Q: What does r2SCAN+rVV10 give for a Mn atom (in HMnO; bonded to O, and to 2 O of the surface) of the adsorbed product of the step O-Mn(EtCp)* + H2O → O-Mn(OH)* + EtCpH (earlier: Mn(EtCp)2 binds at O-H and loses EtCp as EtCpH) on α-cristobalite SiO2(101) with 4.9 single silanols per nm² (coverage 0.61 per nm²) (remark: the product may have lower forms)?
A: The Mn-O bond distance is 1.90 angstrom, the smallest r(Mn–O) to a substrate atom is 1.87 angstrom, the length of the longest bond from manganese to surface oxygen is 2.24 angstrom and the z coordinate relative to the highest non-hydrogen atom of the slab without adsorbate is 0.4 angstrom.